{"compound": "one added water molecule (whole or as two hydroxyls) in amorphous In-Ga-Zn oxide (In:Ga:Zn = 2:1:1)", "system": "Fermi level at the conduction band minimum, against water vapour", "method": "HSE06 (relaxed in HSE06)", "remark": "a learned potential made the glass; not checked against measurements, and a related check on crystals missed; without dispersion", "standard deviation over sites beside voids of the formation energy (charge 0, as a whole molecule) [eV]": 0.45}
{"compound": "an interstitial H2 molecule in amorphous Ga-Zn oxide (Ga:Zn = 1:2)", "system": "Fermi level at the conduction band minimum, against H2 gas", "method": "HSE06 (relaxed in HSE06)", "remark": "a learned potential made the glass; not checked against measurements", "intact-H2 formation energy standard deviation (over sites next to voids, defect charge 0) [eV]": 0.08}
{"compound": "an interstitial N2 molecule in amorphous InGaZnO4", "system": "Fermi level at the conduction band minimum, against N2 gas", "method": "r2SCAN meta-GGA", "remark": "a learned potential made the glass; not checked against measurements; without dispersion", "SD of E_f over sites next to voids (q = 0) [eV]": 0.49}
{"compound": "an interstitial N2 molecule in amorphous In-Zn oxide (In:Zn = 1:2)", "system": "Fermi level at the conduction band minimum, against N2 gas", "method": "HSE06 (relaxed in HSE06)", "remark": "a learned potential made the glass; not checked against measurements; without dispersion", "SD of E_f over sites next to voids (q = 0) [eV]": 0.48}
{"compound": "one added water molecule (whole or as two hydroxyls) in amorphous Ga-Zn oxide (Ga:Zn = 1:5)", "system": "Fermi level at the conduction band minimum, against water vapour", "method": "r2SCAN meta-GGA", "remark": "a learned potential made the glass; not checked against measurements, and a related check on crystals missed; without dispersion", "standard deviation over sites beside voids of the formation energy (charge 0, as two hydroxyls) [eV]": 0.31, "standard deviation over sites beside voids of the formation energy (charge 0, as a whole molecule) [eV]": 0.28}
{"compound": "molecular O2 interstitial defect in a-Ga2O3", "system": "EF at the CBM, relative to O2 gas", "method": "r2SCAN meta-GGA", "remark": "a learned potential made the glass; not checked against measurements, and a related check on crystals missed; without dispersion", "SD of E_f over sites next to voids (q = 0) [eV]": 0.46, "SD of E_f over sites next to voids (q = -1) [eV]": 0.53, "SD of E_f over sites next to voids (q = -2) [eV]": 0.36}
{"compound": "interstitial H2 in amorphous InGaZnO_x (In:Ga:Zn = 2:2:1)", "system": "EF at the CBM, relative to H2 gas", "method": "HSE06 (relaxed in HSE06)", "remark": "a learned potential made the glass; not checked against measurements", "intact-H2 formation energy standard deviation (over sites next to voids, defect charge 0) [eV]": 0.13}
{"compound": "an interstitial H2 molecule in amorphous In-Ga-Zn oxide (In:Ga:Zn = 2:1:2)", "system": "Fermi level at the conduction band minimum, against H2 gas", "method": "HSE06 (relaxed in HSE06)", "remark": "a learned potential made the glass; not checked against measurements", "intact-H2 formation energy standard deviation (over sites next to voids, defect charge 0) [eV]": 0.12}